Task: estimate the binary-encounter-Bethe (BEB) theory on G0W0 levels//ωB97X-D3(BJ) result for gaseous HfF4 (name: hafnium tetrafluoride) (remark: not checked against measurements).
Answer: total ionization cross section at an incident electron energy of 20 eV 1.19 Å², total ionization cross section at an incident electron energy of 30 eV 3.64 Å², total ionization cross section at an incident electron energy of 50 eV 6.28 Å², total ionization cross section at an incident electron energy of 70 eV 7.51 Å², total ionization cross section at an incident electron energy of 100 eV 8.13 Å² and total ionization cross section at an incident electron energy of 200 eV 7.54 Å²